DFT results

Compound & Space group & Case & Method & Remark & ΔE$_{sub}$ [eV] \\
\hline
kappa-Mo$_4$O$_3$Zr$_9$ & - & Ta dopant on a Zr site (14-fold site), 1 in 18 & r2SCAN & - & 0.7 \\
lanthanum aluminum silicide LaAl$_3$Si & I4mm, No. 107 & In dopant on an Al site (5-fold site), 1 in 15 & SevenNet-0 (machine-learned potential) & - & 0.4 \\
chalcopyrite CuGaTe$_2$ & - & Pb dopant on a Cu site, under +2% of biaxial strain in the (001) plane, 1 in 8 & PBEsol & doubtful & 1.5 \\
tin germanide SnGe$_3$ & Cm, No. 8 & B dopant on a Ge site (site 10 of 12), 1 in 36 & PBEsol & - & 1.3 \\
γ-GaSe & - & Ru dopant on a Se site (site 2 of 2), 1 in 14 & LDA & doubtful: it includes the strain energy of another functional's geometry & 4.6 \\
beta-P$_2$Zn & - & B dopant on a P site (site 4 of 4), 1 in 16 & SevenNet-l3i5 (machine-learned potential) & - & 0.9 \\
GeSb$_3$Zr$_5$ & P6$_3$/mcm, No. 193 & Ga dopant on a Ge site, 1 in 4 & optPBE-vdW & doubtful: it includes the strain energy of another functional's geometry & 0.1 \\
iron gallium germanide FeGaGe & Fddd, No. 70 & Sn dopant on a Ge site, 1 in 12 & r2SCAN & doubtful & 0.3 \\
Ge$_3$Si$_2$ & I$\bar{4}$m2, No. 119 & Al dopant on a Si site (site 1 of 2), 1 in 20 & HSE06 & doubtful: it includes the strain energy of another functional's geometry & 0.6 \\
Ge9Si & I-4 & Sn substituting for Si, 1 in 4 & HSE06 & - & 0.3 \\
YSi2 & P6/mmm & As substituting for Si, 1 in 24 & r2SCAN & - & 0.0 \\
hafnium zirconium molybdenum carbide HfZr$_3$MoC$_5$ & R3m, No. 160 & B dopant on a C site (site 3 of 5), 1 in 15 & PBEsol & - & 1.2 \\
TiCr2 & Fd-3m & Ga substituting for Ti, 1 in 8 & r2SCAN-L & doubtful: it includes the strain energy of another functional's geometry & 0.6 \\
indium gallium antimonide In$_5$GaSb$_6$ & Pmm2, No. 25 & Cd dopant on an In site (site 1 of 3), 1 in 20 & PET-OMAD-S (machine-learned potential) & - & 0.4 \\
Al$_3$As$_3$InSb & Pm, No. 6 & Sn dopant on an Al site (next to 4 As), 1 in 12 & LDA & doubtful: it includes the strain energy of another functional's geometry & 1.5 \\
V & Im$\bar{3}$m, No. 229 & Bi substitutional, 1 in 32 & r2SCAN & - & 0.5 \\